## NdB3O6 [Pbcn]
DFT (r2SCAN) results
remark: 4f moments left out
magnetic moment: 0.00 μB/atom

## CTe2 [Cmce], (100) surface
r²SCAN+rVV10 results
ionisation energy: 5.25 eV